Computed values

tetragonal intermetallic WMoCr (I4mm, no. 107) / r²SCAN / 400–700 nm absorption cross section per volume of a sphere in water in the small-particle limit: 9.2 μm²/μm³ / 700–1350 nm absorption cross section per volume of a sphere in water in the small-particle limit: 4.0 μm²/μm³
monoclinic Ra2CmF8 (C2/m, no. 12) / r²SCAN / conduction-band effective mass: 6.40 mₑ
tetragonal calcium nickel germanide (Ca7Ni4Ge13) (P4/m, no. 83) / r²SCAN / average volume per atom: 19.1 Å³ per atom
orthorhombic calcium iron gallium oxide (CaFeGaO4) (Cmcm, no. 63) / r²SCAN+U / largest sphere-integrated spin magnetisation: 3.78 Bohr magnetons
triclinic Rb3HS (P-1, no. 2) / r²SCAN / E_g (r2SCAN, no SOC): 3.14 eV
monoclinic lanthanum nickel rhodium oxide (La2NiRhO6) (C2/m, no. 12) / r²SCAN+U / first-neighbor distance r(Rh–O): 1.97 Å / first-neighbor distance r(Ni–O): 2.03 Å / first-neighbor distance r(La–O): 2.35 Å
Ga3V8Mo4S24 (P1) / r²SCAN / effective DOS N_v (T = 300 K): 5.9e+20 cm⁻³ / energy offset ΔE to the next same-spin valence band: 0.10 eV / absolute energy difference between the majority- and minority-spin VBMs: 0.04 eV
cubic intermetallic Hf6InSn (Pm-3, no. 200) / r²SCAN / μ_0M: 0.052 T / spin polarization at E_F: 18 %
orthorhombic rubidium lead chloride (Rb3PbCl5) (Pnma, no. 62) / r²SCAN+rVV10 / per-atom electron population of the occupied Rb(4p) states: 6.0 / mean energy of the filled rubidium 4p states measured from the valence band edge: -8.69 eV / per-atom electron population of the occupied Pb(6s) states: 1.9 / mean energy of the filled lead 6s states measured from the valence band edge: -5.62 eV / per-atom electron population of the occupied Pb(6p) states: 1.3 / per-atom electron population of the occupied Cl(3p) states: 5.7
HfPd6Pt5 (Immm) / r²SCAN / E_form: -0.36 eV per atom
tetragonal tantalum ruthenium germanide (Ta4Ru5Ge) (P4/mmm, no. 123) / r²SCAN / worst-axis resistivity scaling figure of merit ρ_0 × λ: 28.2 ×10⁻¹⁶ Ω m²
triclinic (N2H5)4(P4O12) (P-1, no. 2) / r²SCAN+rVV10 / hole effective mass along a direction 18° from [01−1]: 5.6 mₑ / hole effective mass at 13° from the a* axis: 11 mₑ
orthorhombic intermetallic MgRh2Al3 (Cmcm, no. 63) / r²SCAN / CIE L*: 75 / a* coordinate in CIELAB color space: -2 / b* coordinate in CIELAB colour space: 22 / CIELAB chroma C*: 22
AuSn4Te2Se (P2/m) / r²SCAN+rVV10 / width of the hyperbolic frequency range: 0.00 eV / average interband contribution to Im(ε) in the 800–2500 nm range: 46
C30H28N2S16 (P-1) / r²SCAN+rVV10 / computed minimum direct band gap: 1.24 eV
TiFe5Co6 (Cmmm) / r²SCAN / first-neighbor distance r(Fe–Co): 2.45 Å / first-neighbor distance r(Ti–Co): 2.50 Å